First-principles data

Calculations on BaSr3Ir (P21) with r²SCAN+rVV10 yield a principal component of the electric field gradient at the barium site of 2.34 ×10²¹ V/m², an asymmetry parameter η of the Ba EFG tensor of 0.63, a magnitude of C_Q(Ba) of 13.4 MHz, a highest NQR transition frequency for Ba of 7.11 MHz, a principal component of the electric field gradient at the iridium site of 8.67 ×10²¹ V/m² and an asymmetry parameter η of the Ir EFG tensor of 0.67.
With r2SCAN, we obtain for filled skutterudite YOs4P12 a principal component of the electric field gradient at the osmium site of 22.1 ×10²¹ V/m², an asymmetry parameter η of the Os EFG tensor of 0.00, a magnitude of C_Q(Os) of 459 MHz and a highest NQR transition frequency for Os of 229 MHz.
With r2SCAN, we obtain for Pt6AuB3 (P1, triclinic) a principal component of the electric field gradient at the gold site of -12.4 ×10²¹ V/m², an asymmetry parameter η of the Au EFG tensor of 0.95, a magnitude of C_Q(Au) of 164 MHz and a highest NQR transition frequency for Au of 93.3 MHz.
Calculations on HgPu2F7 (P-1, triclinic) with r²SCAN+U yield a principal component of the electric field gradient at the mercury site of -4.69 ×10²¹ V/m², an asymmetry parameter η of the Hg EFG tensor of 0.82, a magnitude of C_Q(Hg) of 43.9 MHz and a highest NQR transition frequency for Hg of 24.3 MHz.
With r2SCAN, we obtain for MgAu6Zn12 (R-3, rhombohedral) a principal component of the electric field gradient at the gold site of 12.1 ×10²¹ V/m² and an asymmetry parameter η of the Au EFG tensor of 0.60.
Calculations on Ti2MnAu (P4/mmm) with r2SCAN yield a principal component of the electric field gradient at the gold site of -16.4 ×10²¹ V/m², an asymmetry parameter η of the Au EFG tensor of 0.00, a magnitude of C_Q(Au) of 216 MHz and a highest NQR transition frequency for Au of 108 MHz.
With r2SCAN, we obtain for Sc2AuSn (I4/mmm, tetragonal) a principal component of the electric field gradient at the gold site of -18.8 ×10²¹ V/m², an asymmetry parameter η of the Au EFG tensor of 0.00, a magnitude of C_Q(Au) of 248 MHz and a highest NQR transition frequency for Au of 124 MHz.
Calculations on Y4AuS3 (Cmmm, orthorhombic) with r2SCAN yield a principal component of the electric field gradient at the gold site of 23.6 ×10²¹ V/m², an asymmetry parameter η of the Au EFG tensor of 0.54, a magnitude of C_Q(Au) of 312 MHz and a highest NQR transition frequency for Au of 163 MHz.
With r2SCAN, we obtain for MgAu2In (P2/m, monoclinic) a principal component of the electric field gradient at the gold site of -8.55 ×10²¹ V/m² and an asymmetry parameter η of the Au EFG tensor of 0.02.
With r²SCAN+rVV10, we obtain for Pb3HgO3 (R-3, rhombohedral) a principal component of the electric field gradient at the mercury site of 1.33 ×10²¹ V/m², an asymmetry parameter η of the Hg EFG tensor of 0.00, a magnitude of C_Q(Hg) of 12.4 MHz and a highest NQR transition frequency for Hg of 6.22 MHz.
Calculations on LiHg3 (P63/mmc, hexagonal) with r2SCAN yield a principal component of the electric field gradient at the mercury site of -4.08 ×10²¹ V/m², an asymmetry parameter η of the Hg EFG tensor of 0.55, a magnitude of C_Q(Hg) of 38.2 MHz and a highest NQR transition frequency for Hg of 20.0 MHz.
With r2SCAN, we obtain for Ba3Au2 (R-3, rhombohedral) a principal component of the electric field gradient at the gold site of -8.25 ×10²¹ V/m², an asymmetry parameter η of the Au EFG tensor of 0.38, a magnitude of C_Q(Au) of 109 MHz and a highest NQR transition frequency for Au of 55.9 MHz.
Calculations on HgAlICl4 (C2/m) with r²SCAN+rVV10 yield a principal component of the electric field gradient at the mercury site of -25.8 ×10²¹ V/m², an asymmetry parameter η of the Hg EFG tensor of 0.58, a magnitude of C_Q(Hg) of 241 MHz and a highest NQR transition frequency for Hg of 127 MHz.
Calculations on BaAgAuGa2 (Imm2) with r2SCAN yield a principal component of the electric field gradient at the gold site of 21.2 ×10²¹ V/m², an asymmetry parameter η of the Au EFG tensor of 0.27, a magnitude of C_Q(Au) of 280 MHz and a highest NQR transition frequency for Au of 142 MHz.
Calculations on BaAu2SnS4 (C2221, orthorhombic) with r²SCAN+rVV10 yield a principal component of the electric field gradient at the gold site of -46.9 ×10²¹ V/m² and an asymmetry parameter η of the Au EFG tensor of 0.15.
With r2SCAN, we obtain for Sc2NiPt2Zn (Ibam, orthorhombic) a principal component of the electric field gradient at the platinum site of -15.4 ×10²¹ V/m² and an asymmetry parameter η of the Pt EFG tensor of 0.21.
With r2SCAN, we obtain for NbPd4Au (C2/m, monoclinic) a principal component of the electric field gradient at the gold site of 16.2 ×10²¹ V/m² and an asymmetry parameter η of the Au EFG tensor of 0.44.
Calculations on Y6Rh2AuTe3 (C2/m) with r²SCAN+rVV10 yield a principal component of the electric field gradient at the gold site of 15.0 ×10²¹ V/m², an asymmetry parameter η of the Au EFG tensor of 0.03, a magnitude of C_Q(Au) of 199 MHz and a highest NQR transition frequency for Au of 99.4 MHz.
With r2SCAN, we obtain for FePd6Au (P4/mmm, tetragonal) a principal component of the electric field gradient at the gold site of 2.39 ×10²¹ V/m², an asymmetry parameter η of the Au EFG tensor of 0.00, a magnitude of C_Q(Au) of 31.6 MHz and a highest NQR transition frequency for Au of 15.8 MHz.
With r²SCAN+rVV10, we obtain for Ag2HgSnTe4 (I-42m) a principal component of the electric field gradient at the mercury site of 4.11 ×10²¹ V/m², an asymmetry parameter η of the Hg EFG tensor of 0.00, a magnitude of C_Q(Hg) of 38.5 MHz and a highest NQR transition frequency for Hg of 19.2 MHz.
With r2SCAN, we obtain for BaMg2Pt3 (P6/mmm) a principal component of the electric field gradient at the barium site of 0.71 ×10²¹ V/m², a magnitude of C_Q(Ba) of 4.02 MHz and a highest NQR transition frequency for Ba of 2.01 MHz.
With r²SCAN+rVV10, we obtain for KAuSe (Cmcm) a principal component of the electric field gradient at the gold site of -47.6 ×10²¹ V/m² and an asymmetry parameter η of the Au EFG tensor of 0.09.
Calculations on Ni5Ir2Ga (Fmmm, orthorhombic) with r2SCAN yield a principal component of the electric field gradient at the iridium site of -8.04 ×10²¹ V/m², an asymmetry parameter η of the Ir EFG tensor of 0.64, a magnitude of C_Q(Ir) of 159 MHz and a highest NQR transition frequency for Ir of 84.4 MHz.
Calculations on Zr3Ir2PdZn3 (P-62m, hexagonal) with r2SCAN yield a principal component of the electric field gradient at the iridium site of 32.4 ×10²¹ V/m² and an asymmetry parameter η of the Ir EFG tensor of 0.00.